Simulation summary

Formula	Symmetry	Case	Theory	Remark	Result	lab value
intermetallic Fe10MnCo	P-1	-	r2SCAN	doubtful: the run may have ended in a false, metastable or unconverged electronic or spin state	formation energy from the elements 0.01 eV/atom	-
MgSiO3	P21/c	-	EV93	-	CBM effective mass 0.46 m_0	-
intermetallic TaCu6Al5	Cmmm	-	r2SCAN+rVV10+SOC	-	density of electronic states g(E) within roughly 0.4 eV on either side of the Fermi level 0.360 states/eV per atom	-
intermetallic Pd3Co	P63/mmc	+1.5% (0001) biaxial strain	r2SCAN	-	net magnetic moment μ 0.78 μ_B/atom	unstrained Pd3Co (phase not stated): saturation moment per atom 0.84 μB
CoNi4Al5	P3m1	at 2 GPa	PBEsol	-	density of electronic states g(E) within roughly 0.2 eV on either side of the Fermi level 0.688 states/eV per atom; spin polarisation in the vicinity of the Fermi level -21.62 %; largest atomic spin magnetic moment 1.081 μ_B	-
thallium tantalum fluoride TlTaF6	R-3	-	HSE06	doubtful: it relaxed to a cell whose proportions differ from the given one's by over 8%	formation energy from the elements -3.10 eV/atom	-
InGa3AsP3	Amm2	-	r2SCAN	-	formation energy from the elements -0.42 eV/atom	-
intermetallic PdNi2Al	P4/mmm	-	r2SCAN	-	net magnetic moment μ 0.21 μ_B/atom	-
barium cobalt oxide BaCoO2	Cmme	-0.75% (010) biaxial strain	SevenNet-0 (machine-learned potential)	-	strain energy per atom 0.993 meV atom⁻¹; avg. in-plane stress (+ = tension) -1.361 GPa	-
ordered PbS0.5Se0.5	P4/mmm	-	r2SCAN	-	unit-cell edge length a 4.299 Å; length of lattice vector c 6.081 Å; density 7.762 g/cm^3; mean distance to the closest neighbouring atom 3.040 Å	-
silver thallium titanium sulfide Ag3TlTiS4	P-43m	-	r2SCAN	-	calculated electronic band gap 1.70 eV	-
intermetallic LaPtGa3	I4mm	-	PBEsol	-	density of electronic states g(E) within roughly 0.2 eV on either side of the Fermi level 0.459 states/eV per atom	-